Calculated properties

[DFT (r2SCAN)] Zr6Sn2P [P-62m]: D(EF) with spin-orbit interaction = 0.32 per eV per atom
[DFT (r2SCAN)] U3Cu2Sb3 [P63/mmc]: D(EF) with spin-orbit interaction = 0.47 per eV per atom
[DFT (r2SCAN)] La3IrPt2Zn3 [P-62m]: D(EF) with spin-orbit interaction = 0.60 per eV per atom, SOC-corrected cohesive energy = 4.47 eV/atom
[r²SCAN+rVV10] KCuPaSe4 [P21/m]: D(EF) with spin-orbit interaction = 0.13 per eV per atom
[DFT (r2SCAN)] NiPtSb [P21/m]: D(EF) with spin-orbit interaction = 0.34 per eV per atom
[DFT (r2SCAN)] V2W3Ru [I41/amd]: D(EF) with spin-orbit interaction = 0.62 per eV per atom, SOC-corrected cohesive energy = 6.45 eV/atom
[DFT (r2SCAN)] Pt4Cu7Au [P-3m1]: D(EF) with spin-orbit interaction = 0.36 per eV per atom
[DFT (r2SCAN)] Sc2Pt4Si3 [Cmce]: D(EF) with spin-orbit interaction = 0.32 per eV per atom, SOC-corrected cohesive energy = 5.80 eV/atom
[DFT (r2SCAN)] VRhPt [Cmcm]: D(EF) with spin-orbit interaction = 0.77 per eV per atom, SOC-corrected cohesive energy = 5.54 eV/atom
[DFT (r2SCAN)] PtAs [P-3m1]: D(EF) with spin-orbit interaction = 0.37 per eV per atom
[DFT (r2SCAN)] TaSiSb [P4/nmm]: D(EF) with spin-orbit interaction = 0.18 per eV per atom
[DFT (r2SCAN)] CeAu2Al2 [P4/nmm]: D(EF) with spin-orbit interaction = 0.56 per eV per atom